DFT results

* orthorhombic CuO2Pd (Pmmm, orthorhombic), temperature: 300: Boltzmann equation in PET-MAD, on a structure that the potential relaxed and DFT didn't MLIP-BTE fraction of phonon thermal conductivity arising from intermode tunneling at 300 K 0.30 %, four-phonon scattering fraction for heat-carrying phonons at 300 K (BTE, MLIP) 8.0 %, phonon MFP at 50% of cumulative κL at 300 K from the Boltzmann transport equation with an MLIP 73.0 nm, a-axis lattice thermal conductivity at 300 K (BTE, machine-learned potential) 32.57 W/(m K), b-axis lattice thermal conductivity at 300 K (machine-learned interatomic potential, phonon BTE) 59.02 W/(m K), MLIP-based BTE lattice thermal conductivity along c at 300 K 35.10 W/(m K)
* tetragonal GeSTe (I4_1/acd, tetragonal), temperature: 300, mass of: S, mass: 127.6: Boltzmann equation in PET-MAD, on a structure that the potential relaxed and DFT didn't, with S's mass set to 127.6 relative coherence contribution to the lattice thermal conductivity at 300 K (BTE, machine-learned potential, mass of one element modified) 29.97 %, relative contribution of four-phonon processes to the scattering of heat-carrying modes at 300 K, from the Boltzmann transport equation with a machine-learned potential and one element's atomic mass modified 16.2 %, Λ50 at 300 K (phonon BTE, MLIP, mass of one element changed) 7.0 nm, a-axis lattice thermal conductivity at 300 K (BTE, machine-learned potential, atomic mass of one element modified) 0.30 W/(m K), b-axis lattice thermal conductivity κ_lat at 300 K with mass substitution on one element (machine-learned interatomic potential, phonon BTE) 0.30 W/(m K), κ_lat,c (300 K, BTE, ML potential, mass substitution on one element) 0.39 W/(m K)